Calculated properties

compound, symmetry, system, theory, isotropic ¹³C hyperfine coupling a [MHz], axial ¹³C hyperfine coupling b (A∥ = a + 2b) [MHz], net spin on the atom (in its Voronoi cell) [electrons]
4H-SiC, P63mc, "B on Si's site next to interstitial O, 4H polytype, charge 0, spin 1/2, on the hexagonal site of Si, about C1 symmetry, nucleus: C with 3 Si at 1.82 to 1.86 Å, with the most spin", PBEsol on HSE06 geometries, 68.5, 55.5, 0.596